BaCaCrF7 [P2/c]
functional: r2SCAN+U
one-dimensional r.m.s. amplitude of vibration of barium atoms at 0 K: 0.039 Å
one-dimensional r.m.s. amplitude of vibration of calcium atoms at 0 K: 0.047 Å
one-dimensional r.m.s. amplitude of vibration of chromium atoms at 0 K: 0.040 Å
one-dimensional r.m.s. amplitude of vibration of fluorine atoms at 0 K: 0.065 Å